crystal & space group & case & method & remark & net spin magnetisation per cell [μB] & max. atomic spin moment m$_{s}$ [μB] \\
\hline
LaF$_{3}$ & P6$_{3}$/m, no. 176 & Zr$_{\mathrm{La}}$, 1-in-12 replacement & DFT (LDA) & - & 1 & 0.387 \\
Sr2CoGe2O7 & P-421m & neutral O vacancy (next to 1 Co and 1 Ge), 48-atom cell & r2SCAN+rVV10 & - & 12 & 2.549 \\
ordered Hf$_{0.8}$Zr$_{0.2}$S$_{0.2}$Se$_{1.8}$ & P3m1, no. 156 & V$_{\mathrm{Hf}}^{×}$ (site 1 of 4), calculated in a cell of 45 atoms & rVV10 & doubtful: the moment doesn't fit the electron count, so bands are partly filled on this k-mesh & 1.753 & 0.213 \\
LuAlO$_{3}$ & Imma, no. 74 & Li$_{\mathrm{i}}^{×}$, calculated in a cell of 40 atoms & WC & - & 0.965 & 0.212 \\